Simulation summary

| formula | space group | method | remark | result |
|---|---|---|---|---|
| CoGaNbO6 | P21/c, monoclinic | r2SCAN+U | - | largest local moment 0.86 Bohr magnetons; Js 0.00 T; energy advantage of parallel spin alignment over the best alternative arrangement -5 meV per magnetic atom |
| Co2Se5Y2 | P-4m2, tetragonal | r2SCAN+rVV10 | - | largest local moment 2.29 Bohr magnetons; Js 0.00 T; energy advantage of parallel spin alignment over the best alternative arrangement -142 meV per magnetic atom |
| CoGa2O6Pt | R-3m, rhombohedral | r2SCAN+U | - | largest local moment 2.50 Bohr magnetons; Js 0.00 T; energy advantage of parallel spin alignment over the best alternative arrangement -7 meV per magnetic atom |
| AcMo2O12Ra4Th | Pm, monoclinic | HSE06 hybrid DFT | - | largest local moment 0.65 Bohr magnetons; Js 0.00 T |
| BaCoInO4 | P63, hexagonal | r2SCAN+U | - | largest local moment 2.84 Bohr magnetons; Js 0.00 T; energy advantage of parallel spin alignment over the best alternative arrangement -1 meV per magnetic atom |
| Fe6Ni3O15Te | R32, rhombohedral | r2SCAN+U | - | largest local moment 3.90 Bohr magnetons; Js 0.00 T; energy advantage of parallel spin alignment over the best alternative arrangement -171 meV per magnetic atom |
| BiCrMg2 | P4/nmm, tetragonal | r2SCAN+rVV10 | - | largest local moment 3.08 Bohr magnetons; Js 0.00 T; absolute DOS spin polarization at EF 0.00 %; energy advantage of parallel spin alignment over the best alternative arrangement -618 meV per magnetic atom |
| Al24MnTi7 | P4mm, tetragonal | r2SCAN meta-GGA | - | largest local moment 3.34 Bohr magnetons; Js 0.00 T; absolute DOS spin polarization at EF 0.00 %; energy advantage of parallel spin alignment over the best alternative arrangement -6 meV per magnetic atom |
| Ba2Co2O5 | I41/amd, tetragonal | r2SCAN meta-GGA | - | largest local moment 1.44 Bohr magnetons; Js 0.00 T; energy advantage of parallel spin alignment over the best alternative arrangement -154 meV per magnetic atom |
| AgGa2O6Zr | Pc, monoclinic | r2SCAN meta-GGA | the magnetic order is undecided | largest local moment 0.15 Bohr magnetons; Js 0.01 T; absolute DOS spin polarization at EF 10 %; energy advantage of parallel spin alignment over the best alternative arrangement 0.0 meV per magnetic atom |
| MgScHfTiO6 | R3 | r2SCANh | - | largest local moment 0.64 Bohr magnetons; Js 0.00 T; energy advantage of parallel spin alignment over the best alternative arrangement -2 meV per magnetic atom |
| Mn3Zn2Ge5 | P4/mmm | r2SCAN meta-GGA | the magnetic order is undecided | largest local moment 3.31 Bohr magnetons; Js 0.17 T; absolute DOS spin polarization at EF 12 %; energy advantage of parallel spin alignment over the best alternative arrangement -68 meV per magnetic atom |